Formula; Symmetry; Case; observed; Theory; Result
Mg2Zn3O5; I4/mmm; +2% biaxial strain in the (001) plane; Zn0.6Mg0.4O (alloy, wurtzite, P63mc): optical gap = 4.35 eV (film, 298 K, approximate, excitonic absorption edge, barrier layers, optical transmittance); GGA-PBEsol; calculated minimum direct band gap 2.548 eV
CdInPSe; R3m; -; -; GW (G0W0@r2SCAN); calculated minimum direct band gap 1.327 eV
RbInBr6; P1; -; -; DD-r2SCANH; calculated minimum direct band gap 5.019 eV
Y3NO3; R-3m; -; -; HISS; calculated minimum direct band gap 3.892 eV
LiY2AuO2Te2; P-4m2; uniaxial [100] strain of +0.8%; -; evGW0@r2SCAN; calculated minimum direct band gap 2.293 eV
Mg3ZnSn2O8; R-3m; -; -; HLE17; calculated minimum direct band gap 2.315 eV
LiPbCl3; Pm; -; -; HISS; calculated minimum direct band gap 5.340 eV
Cu2ZnSnS4; I-4; uniaxial [001] strain of +1%; -; HSE; "calculated minimum direct band gap 1.440 eV; strain energy per atom 0.334 meV per atom; σ (uniaxial, tension positive) 0.530 GPa"
HgN2; C2/m; -; -; LDA; calculated minimum direct band gap 1.358 eV
In2O3; Pbcn; +1.5% biaxial strain in the (001) plane; unstrained In2O3 (cubic, Ia-3): band gap = 2.8 eV (direct); PBE0; calculated minimum direct band gap 3.104 eV
RbCa2O6At; R-3; -; -; r2SCAN+D3(BJ)-ATM; calculated minimum direct band gap 2.019 eV
KPtO6I; P312; -0.75% isotropic strain within the (11-20) plane; -; LDA; calculated minimum direct band gap 1.439 eV
CaV2O5; Pmmn; -; -; r²SCAN; calculated minimum direct band gap 1.176 eV
SiTe; Cmc2_1; -; -; LDA (VWN); calculated minimum direct band gap 0.336 eV
InAl3N4; R3m; -; -; DD-r2SCANH; calculated minimum direct band gap 3.018 eV
CaAg2GeS4; I222; +1.5% uniaxial strain along [100], other dimensions held; -; GW (G0W0@HSE06); calculated minimum direct band gap 2.352 eV
chalcopyrite CuGaS2; -; uniaxial ε_[110] = -3%, ε_⊥ = 0; unstrained CuGaS2 (chalcopyrite, I-42d): band gap = 2.43 eV (300 K); HSE; "calculated minimum direct band gap 2.279 eV; strain energy per atom 7.641 meV per atom; σ (uniaxial, tension positive) -4.377 GPa"
α-Zr2N2S; -; uniaxial [0001] strain of -0.8%; -; HSE; calculated minimum direct band gap 2.612 eV
ScIn2AlN4; R3m; -1% biaxial strain in the (0001) plane; -; evGW0@r2SCAN; calculated minimum direct band gap 2.784 eV
InGaZnO4; R3m; -; InGaZnO4 (R-3m): band gap = 3.5 eV (single crystal); evGW0@PBEsol; calculated minimum direct band gap 3.191 eV
SrCaNI; P-3m1; -; -; GGA-PBEsol; calculated minimum direct band gap 2.017 eV
Ca2AsF; Pmmn; in the Ca2PF lattice; -; TASK; calculated minimum direct band gap 1.886 eV
GaAl4N5; I4/m; -; -; GW (G0W0@r2SCAN); calculated minimum direct band gap 5.638 eV
Cd2Zn3SSe4; R3m; -4.5% isotropic strain within the (11-20) plane; -; AM05; calculated minimum direct band gap 0.784 eV